Computed values

* tetragonal LiCuAl₂Se₄ [I-4]: r²SCAN atomic volume 22 A^3/atom
* rhombohedral La₂Ni₃Rh [R-3m]: GGA-PBE atomic volume 17 A^3/atom